Computed values

α-cristobalite SiO2(101) with 4.9 single silanols per nm², band of the bend of CH bonded to two C and Ru (the 2nd highest in wavenumber of 6 such; one mode per cell) at the reacting site before the step O-Ru(C5H5)(CO)2* + H2O → O-Ru(OH)(CO)2* + CpH (earlier: RuCpEt(CO)2 binds at O-H and loses Et as C2H6), 1.6 nm² cell
functional: DFT (PBEsol)
remark: not checked against measurements
per-cell infrared absorption intensity for light polarized normal to the surface: 0.0 km/mol